Simulation summary

NiAg7Al8 in Pm-3m, No. 221 | DFT-PBEsol | E_f: -0.1 eV/atom
cubic antiperovskite Ca3GeO in Pm-3m, Zr substituting for Ca, 1 in 21 | PET-OMat-S (machine-learned potential) | substitution energy: 1.8 eV
ordered Hf0.25Zr0.75O2 in C222, No. 21, neutral Hf self-interstitial (Hf_i), 36-atom supercell, elemental reference states | DFT (r2SCAN) (remark: doubtful: a label or description may not fit the structure that was computed) | E_form: 3.9 eV
HgWO4 in C2/c, No. 15, substitutional S impurity at the O site (S_O) (4-fold site), site fraction 1/16 | r2SCAN+rVV10 (remark: doubtful: it includes the strain energy of another functional's geometry) | substitution energy: 2.6 eV
FeAl6 in Cmcm, No. 63, substitutional Sn impurity at the Fe site (Sn_Fe), 25% Sn doping | hybrid DFT (HSE06) | near-Fermi-level density of states (DOS, window half-width ≈ 0.4 eV): 0.333 states/eV per atom
ZrNb2MoS8 in Pmm2, No. 25 | optB86b-vdW (remark: doubtful: a missing or small moment may come from starting with too little spin, or none) | near-Fermi-level density of states (DOS, window half-width ≈ 0.4 eV): 0.556 states/eV per atom | maximum site-projected spin moment: 0.000 Bohr magnetons
LaYCo2 in C2, Zn substituting for Co (site 1 of 2), 1 in 14 | DFT (r2SCAN) | substitution energy: -0.6 eV
Ca3VN3 in Cmcm, No. 63, substitutional Sn impurity at the vanadium site (Sn_V), site fraction 1/4 | DFT (LDA) | total magnetization of the cell: 0.919 Bohr magnetons | maximum site-projected spin moment: 0.110 Bohr magnetons
Ag2Cu2TeO6, slab cut parallel to the (010) plane, slab thickness of about 9 Å, surface indexed in the ordered cell | hybrid DFT (HSE06) (remark: not the ground state) | magnetization M: 0.2 Bohr magnetons per atom
TiMo in Pmmn, (010) surface, 8.9 Å film | hybrid DFT (HSE06) | work function: 4.5 eV
Ta4NbCN4 in P3m1, No. 156, substitutional Mo impurity at the Nb site (Mo_Nb), site fraction 1/4 | LAK (remark: doubtful: it includes the strain energy of another functional's geometry) | substitution energy: 0.4 eV
LiMnPO5 in P-1, No. 2, substitutional Si impurity at the P site (Si_P), site fraction 1/4 | r2SCAN+rVV10 | total magnetization of the cell: 1 Bohr magnetons | maximum site-projected spin moment: 2.436 Bohr magnetons
TiTaNb3 in C2/m, No. 12 | r2SCAN+SOC | calculated band-gap energy: 0.0 eV
Mg3CdZn4S8 in Cm, neutral S interstitial, 32-atom cell, from the pure elements | DFT-PBEsol | E_form: 1.5 eV
Cs2NaVO4 in P21/m, No. 11, (010) slab, t_film = 9.2 Å | PET-OMAD-S (machine-learned potential) | surface energy σ: 0.4 J m-2
ZrAg4, slab cut parallel to the (110) plane, thickness ≈ 14 Å, indexed as {210} in the underlying cubic cell, Au substituted for the outermost Ag | DFT (LDA) | work function: 5.2 eV